DFT results

bare α-Al₂O₃ (0001) substrate, surface Al atom (bonded to 3 O, and to C of the adsorbate; 0.6 Å above the adsorbate-free surface's top heavy atom) beside reacted ZnMe2 (split into CH3Zn (on O) and CH3 (on Al)), coverage 0.73 per nm² by r²SCAN on r²SCAN+rVV10 geometries (remark: other products may be lower) → Bader atomic charge q(Al) in the electronic ground state 2.43 e, q_Bader(Al) with the core hole (hole charge included) 2.79 e